Compound  Symmetry  Functional  Remark  Excess enthalpy over a mechanical mixture of P4/mmm LiBi and P4/mmm LiMg [meV atom⁻¹]
Li₄Mg₃Bi  Im3̄m  GGA-PBE  doubtful: the cell and its end members may not have kept one structure  -59.11